Calculated properties

formula & case & method & remark & N–N bond distance [Å] & highest local vibrational mode frequency of the defect (harmonic, frozen host) [cm-1] & average Bader effective charge of the N in question [e] \\
\hline
interstitial N$_{2}$ in amorphous In-Zn-O (In:Zn = 1:5) & charge 0, as an N2 molecule, with N bonded to Zn at 2.48 Å, and N bonded to no metal & DFT (r2SCAN) & a learned potential made the glass & 1.102 & 2296 & -0.07 \\
interstitial N$_{2}$ in amorphous Ga-Zn-O (Ga:Zn = 1:2) & charge 0, as an N2 molecule, with N bonded to no metal, and N bonded to Zn at 2.47 Å & DFT (r2SCAN) & a learned potential made the glass & 1.094 & 2381 & -0.04 \\
interstitial N$_{2}$ in amorphous In-Zn-O (In:Zn = 1:3) & charge 0, as an N2 molecule, with N bonded to Zn at 2.06 Å, and N bonded to Zn at 2.46 Å & DFT (r2SCAN) & a learned potential made the glass & 1.098 & 2329 & -0.07 \\
interstitial N$_{2}$ molecule in a-InGaZnO of composition In:Ga:Zn = 2:1:3 & charge 0, as an N2 molecule, with N bonded to Zn at 2.24 Å, Zn at 2.46 Å, and N bonded to no metal & DFT (r2SCAN) & a learned potential made the glass & 1.101 & 2297 & -0.07 \\
single N$_{2}$ molecule in an interstitial position in low-density (5.24 g/cm³) amorphous InGaZnO$_{4}$ & charge 0, as an N2 molecule, with N bonded to no metal, and N bonded to Zn at 2.41 Å & DFT (r2SCAN) & a learned potential made the glass & 1.093 & 2418 & 0.00 \\
interstitial N$_{2}$ in a-Ga$_{2}$O$_{3}$ & net charge 0, intact N$_{2}$ molecule, not metal-bound at either N & DFT (r2SCAN) & a learned potential made the glass & 1.092 & 2414 & -0.02 \\
interstitial N$_{2}$ in amorphous Ga-Zn-O (Ga:Zn = 2:1) & charge 0, as an N2 molecule, with N bonded to Zn at 2.32 Å, and N bonded to Zn at 2.35 Å, Zn at 2.45 Å & DFT (r2SCAN) & a learned potential made the glass & 1.098 & 2326 & -0.06 \\
interstitial N$_{2}$ molecule in a-InGaZnO of composition In:Ga:Zn = 2:1:1 & charge 0, as an N2 molecule, with N bonded to In at 2.43 Å, and N bonded to no metal & DFT (r2SCAN) & a learned potential made the glass & 1.097 & 2345 & -0.07 \\